Simulation summary

## yttrium platinum bismuth phosphide YPt7Bi2P2 (I4/mmm)
DFT (r2SCAN) results
DOS at the Fermi level: 0.30 per eV per atom

## NbFeNi2 (I4/mmm)
DFT (r2SCAN) results
DOS at the Fermi level: 0.61 per eV per atom

## CaMg2CuAu4 intermetallic (R-3m)
DFT (r2SCAN) results
DOS at the Fermi level: 0.29 per eV per atom

## Ti2Zn3Ga3 intermetallic (Pmmm)
DFT (r2SCAN) results
DOS at the Fermi level: 0.29 per eV per atom